{"formula": "alpha-Al2O3", "case": "Zn_Al–C_O complex, charge +2, spin 1/2, about C1 symmetry, nucleus: O with 4 Al at 1.84 to 1.97 Å, 2.62 Å from the atom with the most spin", "xc": "hybrid DFT (HSE06)", "local p-channel spin population (PAW-sphere projection) [electrons]": 0.021}
{"formula": "alpha-quartz SiO2", "case": "Sn_Si–Hf_Si complex, charge -1, spin 1/2, about C1 symmetry, nucleus: O with 1 Si at 1.59 Å and 1 Sn at 1.99 Å, 1.99 Å from the atom with the most spin", "xc": "hybrid DFT (HSE06)", "remark": "a lower, rearranged state exists", "local p-channel spin population (PAW-sphere projection) [electrons]": 0.044}
{"formula": "AlN", "case": "Zn_Al–Ti_Al complex, charge +1, spin 1/2, about Cs symmetry, nucleus: N with 3 Al at 1.90 to 1.91 Å and 1 Zn at 2.21 Å, with the most spin", "xc": "hybrid DFT (HSE06)", "local p-channel spin population (PAW-sphere projection) [electrons]": 0.403}
{"formula": "m-HfO2", "case": "Zr_Hf–N_O complex, charge 0, spin 1/2, on the O site with 3 Hf at a mean 2.08 Å, about C1 symmetry, nucleus: O with 3 Hf at 2.04 to 2.14 Å, 2.8 Å from the atom with the most spin", "xc": "hybrid DFT (HSE06)", "remark": "this charge is never the stable one", "local p-channel spin population (PAW-sphere projection) [electrons]": 0.025}
{"formula": "ordered Hf0.5Zr0.5O2", "sg": "#7", "case": "Co_Hf center, polar orthorhombic phase, Hf and Zr in alternate (001) planes, charge -3, spin 1, about C1 symmetry, nucleus: O with 1 Zr at 2.01 Å, 1 Hf at 2.04 Å and 1 Co at 2.07 Å, 2.07 Å from the atom with the most spin", "xc": "hybrid DFT (HSE06)", "local p-channel spin population (PAW-sphere projection) [electrons]": 0.006}
{"formula": "MgO", "sg": "Fm-3m", "case": "N on O's site next to a vacancy of O, charge +2, spin 1/2, about C2 symmetry, nucleus: O with 6 Mg at 2.09 to 2.12 Å, 3.02 Å from the atom with the most spin, mean of 2 alike", "xc": "hybrid DFT (HSE06)", "local p-channel spin population (PAW-sphere projection) [electrons]": 0.015}
{"formula": "monoclinic ZrO2", "sg": "P21/c", "case": "S on O's site, charge +1, spin 1/2, on the O site with 3 Zr at a mean 2.09 Å, about C1 symmetry, nucleus: O with 3 Zr at 2.07 to 2.25 Å and 1 S at 2.34 Å, 2.34 Å from the atom with the most spin", "xc": "hybrid DFT (HSE06)", "remark": "this charge is never the stable one", "local p-channel spin population (PAW-sphere projection) [electrons]": 0.239}